Simulation summary

Task: estimate the MACE-MPA-0+D3(BJ) (machine-learned potential) result for RbNaO8Br2 (space group R3m).
Answer: atomic volume 19.1 Å³/atom

Q: What does PBEsol give for Y3TiO6 (space group P-62m)?
A: The atomic volume is 16.8 Å³/atom.